Calculated properties

r2SCAN+U run on monoclinic Ba₂Cr₂O₁₃Ti₄ (space group C2/m, monoclinic), (201̄) face finished: adsorption energy of H2O on a metal or metalloid ion = -1.42 eV, adsorption energy of CO on a metal or metalloid ion = -0.86 eV, adsorption energy of CO on a metal or metalloid ion less that of H2O = 0.56 eV
r2SCAN+U with 0 eV on Ni run on monoclinic NiO₄W, (010) face, on: cation, u: Ni 0 finished: adsorption energy of H2O on a metal or metalloid ion = -0.99 eV, adsorption energy of NH3 on a metal or metalloid ion = -1.25 eV, adsorption energy of H2O on a metal or metalloid ion less that of NH3 = 0.26 eV
r2SCAN+U run on cubic In₃O₆V (space group Ia3̄, cubic), (111) face, on: cation (remark: with the H2O split) finished: adsorption energy of H2O on a metal or metalloid ion = -1.93 eV, adsorption energy of CO on a metal or metalloid ion less that of H2O = 1.40 eV
r2SCAN+U run on monoclinic FeO₆SrTe (space group C2, monoclinic), (101̄) face, on: cation finished: adsorption energy of H2O on a metal or metalloid ion = -1.15 eV, adsorption energy of NH3 on a metal or metalloid ion = -0.99 eV, adsorption energy of H2O on a metal or metalloid ion less that of NH3 = -0.16 eV
r2SCAN+U run on hollandite-type BaO₁₂Ti₆ (space group I4/m, tetragonal), (110) face finished: adsorption energy of H2O on a metal or metalloid ion = -1.00 eV, adsorption energy of NH3 on a metal or metalloid ion = -0.95 eV, adsorption energy of H2O on a metal or metalloid ion less that of NH3 = -0.05 eV
r2SCAN+U run on tetragonal Mg₄O₅V (space group I4/m, tetragonal), (001) face finished: adsorption energy of H2O on a metal or metalloid ion = -0.68 eV, adsorption energy of NH3 on a metal or metalloid ion = -0.80 eV, adsorption energy of H2O on a metal or metalloid ion less that of NH3 = 0.12 eV
r2SCAN+U run on Mo2O3 (space group R-3c), (0001) surface, on: cation finished: adsorption energy of H2O on a metal or metalloid ion = -0.89 eV, adsorption energy of NH3 on a metal or metalloid ion = -0.98 eV, adsorption energy of H2O on a metal or metalloid ion less that of NH3 = 0.09 eV
r2SCAN+U run on orthorhombic Cr₂Mo₃O₁₂, (100) face finished: adsorption energy of H2O on a metal or metalloid ion = -1.18 eV, adsorption energy of NH3 on a metal or metalloid ion = -1.68 eV, adsorption energy of H2O on a metal or metalloid ion less that of NH3 = 0.50 eV
r2SCAN+U run on monoclinic Ba₂O₉V₃ (space group P2₁, monoclinic), (001) face finished: adsorption energy of H2O on a metal or metalloid ion = -0.87 eV, adsorption energy of CO on a metal or metalloid ion = -0.24 eV, adsorption energy of CO on a metal or metalloid ion less that of H2O = 0.63 eV
r2SCAN+U run on trigonal AsNiO₃ (space group P3̄1m, trigonal), (0001) face, on: cation (remark: with the H2O split) finished: adsorption energy of H2O on a metal or metalloid ion = -2.43 eV
r2SCAN run on LiTa3O8 (space group P21/c), (001) surface (remark: with the H2O split) finished: adsorption energy of H2O on a metal or metalloid ion = -1.94 eV, adsorption energy of H2O on a metal or metalloid ion less that of NH3 = -0.50 eV
r2SCAN run on perovskite GdO₃Sc, (121) face (remark: with the H2O split) finished: adsorption energy of H2O on a metal or metalloid ion = -2.01 eV, adsorption energy of H2O on a metal or metalloid ion less that of NH3 = -0.74 eV
r2SCAN+U run on monoclinic Ba₂O₄V (space group P2₁/c, monoclinic), (001) face finished: adsorption energy of H2O on a metal or metalloid ion = -1.10 eV, adsorption energy of CO on a metal or metalloid ion = -0.47 eV, adsorption energy of CO on a metal or metalloid ion less that of H2O = 0.63 eV
r2SCAN+U run on rhombohedral Mn₃O₆W (space group R3̄, rhombohedral), (112̄0) face (remark: with the H2O split) finished: adsorption energy of H2O on a metal or metalloid ion = -1.74 eV, adsorption energy of CO on a metal or metalloid ion less that of H2O = 1.19 eV
r2SCAN+U run on trigonal Ca₂O₃V (space group P3̄m1, trigonal), (101̄2) face (remark: with the H2O split) finished: adsorption energy of H2O on a metal or metalloid ion = -1.07 eV, adsorption energy of CO on a metal or metalloid ion less that of H2O = -0.09 eV
r2SCAN run on monoclinic AlNbO₄, (001) face, on: cation finished: adsorption energy of H2O on a metal or metalloid ion = -0.74 eV, adsorption energy of NH3 on a metal or metalloid ion = -0.88 eV, adsorption energy of H2O on a metal or metalloid ion less that of NH3 = 0.15 eV
r2SCAN run on trigonal BaGeO₆Te (space group P312, trigonal), (0001) face, on: cation finished: adsorption energy of H2O on a metal or metalloid ion = -1.12 eV, adsorption energy of NH3 on a metal or metalloid ion = -0.86 eV, adsorption energy of H2O on a metal or metalloid ion less that of NH3 = -0.26 eV
r2SCAN run on orthorhombic Ba₃O₇Ti₂ (space group Fmm2, orthorhombic), (010) face (remark: with the H2O split) finished: adsorption energy of H2O on a metal or metalloid ion = -1.22 eV, adsorption energy of CO on a metal or metalloid ion less that of H2O = 1.14 eV
r2SCAN run on triclinic CaGeO₅Zr (space group P1̄, triclinic), (110) face (remark: with the H2O split) finished: adsorption energy of H2O on a metal or metalloid ion = -1.47 eV, adsorption energy of H2O on a metal or metalloid ion less that of NH3 = -0.29 eV
r2SCAN+U run on huntite-type B₄Fe₃LaO₁₂, (101̄1) face finished: adsorption energy of H2O on a metal or metalloid ion = -1.24 eV, adsorption energy of NH3 on a metal or metalloid ion = -1.51 eV, adsorption energy of H2O on a metal or metalloid ion less that of NH3 = 0.27 eV
r2SCAN+U run on perovskite CaMoO₃, (110) face (remark: with the H2O split) finished: adsorption energy of H2O on a metal or metalloid ion = -1.88 eV, adsorption energy of H2O on a metal or metalloid ion less that of NH3 = -0.45 eV
r2SCAN run on Cs3PO4 (space group Pnma), (011) surface finished: adsorption energy of H2O on a metal or metalloid ion = -0.94 eV, adsorption energy of NH3 on a metal or metalloid ion = -0.61 eV, adsorption energy of H2O on a metal or metalloid ion less that of NH3 = -0.33 eV
r2SCAN run on tetragonal O₄TbV (space group I4₁/amd, tetragonal), (100) face finished: adsorption energy of H2O on a metal or metalloid ion = -0.89 eV, adsorption energy of NH3 on a metal or metalloid ion = -0.99 eV, adsorption energy of H2O on a metal or metalloid ion less that of NH3 = 0.10 eV
r2SCAN run on ilmenite-type O₃TiZn, (011̄2) face, on: cation (remark: with the H2O split) finished: adsorption energy of H2O on a metal or metalloid ion = -1.38 eV, adsorption energy of CO on a metal or metalloid ion less that of H2O = 0.91 eV